Computed values

aluminum antimonide (AlSb) [#216], under [110] uniaxial tensile stress
functional: r2SCAN
distance between the Al-Sb neighbours that the load stretches most (at 0% tensile strain): 2.674 Å
distance between the Al-Sb neighbours that the load stretches most (at 1% tensile strain): 2.683 Å
distance between the Al-Sb neighbours that the load stretches most (at 2.5% tensile strain): 2.696 Å
distance between the Al-Sb neighbours that the load stretches most (at 5% tensile strain): 2.720 Å
distance between the Al-Sb neighbours that the load stretches most (at 7.5% tensile strain): 2.745 Å
distance between the Al-Sb neighbours that the load stretches most (at 10% tensile strain): 2.773 Å